Ru2CuZn9 (P4/mmm), neutral Ru vacancy, 48-atom cell
functional: DFT-PBEsol
density of states within about 0.4 eV of the Fermi level: 0.402 states/eV per atom

rhombohedral V2Mn3CoSi2 (R3m), neutral v_V center (next to 1 Co and 7 Mn), 32-atom cell
functional: DFT-PBEsol
density of states within about 0.4 eV of the Fermi level: 0.634 states/eV per atom
spin polarisation near the Fermi level: -36.46 %
net spin moment of the cell: 4.994 μB
largest spin moment on one atom: 1.117 μB

Li3LaAs2 (P-3m1), (10-10) surface, 7.5 Å film
functional: HSE12s
ionization potential: 4.0 eV

triclinic Nb3VO10 (P1)
functional: hybrid DFT (HSE06)
volume: 13 Å³ per atom

trigonal SrOs2O6 (P-31m)
functional: DFT-PBEsol
elastic constant C44: 37.73 GPa
Poisson's ratio (Hill average): 0.339
longitudinal speed of sound in a polycrystal: 4.414 km/s
transverse speed of sound in a polycrystal: 2.177 km/s
elastic Debye temperature: 303.7 K

Rb2In2Se3S (Pm)
functional: SevenNet-l3i5 (machine-learned potential)
shear modulus (Hill average): 14.46 GPa
Young's modulus (Hill average): 37.80 GPa
highest zone-centre vibration of the computed cell: 206.9 cm⁻¹
energy of mixing from RbInS2 and RbInSe2 in the R-3m structure: 6.604 meV/atom
Poisson's ratio (Hill average): 0.307
longitudinal speed of sound in a polycrystal: 3.285 km/s

orthorhombic TaNiPdAu (F222)
functional: BEEF-vdW
volume: 15 Å³ per atom

Hf2SnSe6, 2D form
functional: DFT (r2SCAN)
ionization potential: 6.2 eV

tetragonal ScPdNi2 (P4/mmm), neutral V_Pd center, 32-atom cell, from the pure elements
functional: BLYP
remark: doubtful: it includes the strain energy of another functional's geometry
defect formation energy: 1.2 eV

rhombohedral Hf2Zr2C3O (R-3m), N_O center, 1 in 4
functional: BEEF-vdW
density of states within about 0.4 eV of the Fermi level: 0.272 states/eV per atom

trigonal TaSn4Se10 (P-3m1), Nb_Sn center (site 2 of 2), 1 in 12
functional: HSE06+D3(BJ)
density of states within about 0.4 eV of the Fermi level: 0.161 states/eV per atom

cubic Hf2C (Fd-3m), (110) facet, 8.1 Å film
functional: DFT-PBEsol
density of states within about 0.2 eV of the Fermi level: 0.916 states/eV per atom

tetragonal B4P2AsSb (P-4m2), neutral V_As center, 32-atom cell, from the pure elements
functional: DFT (LDA)
remark: doubtful: it includes the strain energy of another functional's geometry
defect formation energy: 5.4 eV

monoclinic Ag2CO3, Se_C center, 1 in 6
functional: DFT-PBEsol
substitution energy: 2.1 eV

tetragonal Fe3Pt2Ni5 (P4/mmm), Al_Ni center (site 2 of 3), 10% Al
functional: DFT (r2SCAN)
density of states within about 0.4 eV of the Fermi level: 0.806 states/eV per atom
spin polarisation near the Fermi level: -55.36 %
net spin moment of the cell: 24.07 μB
largest spin moment on one atom: 3.022 μB

GeTiTe3, I_Te center in a sheet, 1 in 24
functional: DFT-PBEsol
density of states within about 0.4 eV of the Fermi level: 0.616 states/eV per atom

Pt7Ag6 (R-3m), (10-11) surface, 4.5 Å film
functional: PET-OMat-S (machine-learned potential)
surface energy: 1.3 J/m²

orthorhombic Zr2TiRh3 (Immm), neutral Zr_i center, 36-atom cell, from the pure elements
functional: hybrid DFT (HSE06)
remark: doubtful: it includes the strain energy of another functional's geometry
defect formation energy: 4.4 eV

rhombohedral Sr2AuAl (R3m), (11-20) facet, 4.5 Å film
functional: DFT-PBEsol
surface energy: 0.7 J/m²

BaAu2InBi (I-4m2), (100) surface, 9.4 Å film
functional: r²SCAN+D3(BJ)-ATM+SOC
remark: doubtful: it includes the strain energy of another functional's geometry
surface energy: 0.7 J/m²

monoclinic ZrSnS2Se2 (C2/m), 2D form, 3 layers
functional: HSE06+D3
calculated smallest direct gap: 1.537 eV

orthorhombic VOCl (Pmmn), 2D form, 2 layers
functional: hybrid DFT (HSE06)
remark: doubtful: this k-mesh is coarse for a metal
ionization potential: 7.1 eV

cubic Sr2FeNbO6 (Fm-3m), Cd_Fe center, 1 in 4
functional: DFT (r2SCAN)
remark: doubtful
substitution energy: 3.6 eV

Sn4SSe7 (Cm), sheet, 1 layer
functional: rVV10
remark: doubtful
ionization potential: 6.1 eV